Simulation summary

Formula; Symmetry; System; Theory; Solar-to-electric conversion efficiency [%]; Voc (solar illumination) [V]; Short-circuit current per unit incident power under solar illumination [mA/W]; Fill factor (FF) under sunlight [%]
monoclinic ordered MoTe₀.₅Se₁.₅; P2₁/m; light: sun, lifetime: 1, gap: HSE06, bands: semilocal; a photovoltaic cell's simulation (drift-diffusion, with HSE06's gap and AMSET on r2SCAN's bands); 8.2; 0.53; 218; 72
CdInAsS; Pca21; light: sun, lifetime: 1, gap: HSE06, bands: semilocal; a photovoltaic cell's simulation (drift-diffusion, with HSE06's gap and AMSET on r2SCAN's bands); 16.4; 0.60; 369; 74